SrMg<sub>2</sub>Ag<sub>4</sub> (I4/mmm), +2% uniaxial deformation along [110] by r2SCAN meta-GGA → volume per atom 21.4 Å3/atom
Be<sub>8</sub>HfNb<sub>3</sub> (Fmmm) by DFT (PBEsol) → ΔH<sub>f</sub> -0.17 eV atom⁻¹
Ta<sub>5</sub>VRhSb (Pmm2) by r2SCAN meta-GGA → bulk modulus B<sub>0</sub> 203 GPa
CsSbSeTe (R3m) by HSE06 hybrid DFT → ΔH<sub>f</sub> -0.62 eV atom⁻¹
NbTi<sub>2</sub>O<sub>6</sub> (P-31m) by MACE-MPA-0 (machine-learned potential) → ΔH<sub>f</sub> -2.98 eV atom⁻¹
CdZnTiSe4 (I-4) by DFT (PBEsol) → volume per atom 25.6 Å3/atom
Fe<sub>4</sub>CoIn<sub>2</sub> (R-3m) by SCAN+rVV10 → magnetization M 1.63 μ_B/atom
Li<sub>2</sub>MgPbS<sub>4</sub> (I-4) by BLYP → electron effective mass m* 0.44 m_e
TaRu<sub>6</sub>Al<sub>5</sub> (Cmmm) by MACE-MPA-0 (machine-learned potential) → volume per atom 14.1 Å3/atom
CClP (I4mm), under 1.5 GPa pressure by HSE06+D3 → theoretical electronic band gap 3.76 eV
PbNi2Dy (Fm-3m) by MACE-MPA-0 (machine-learned potential) → lowest Γ-point phonon frequency excluding acoustic modes (imaginary reported as negative) 58.84 1/cm
TaW2S6 (Cm), +0.8% uniaxial strain along [010] by r2SCAN+D3(BJ) → volume per atom 18.4 Å3/atom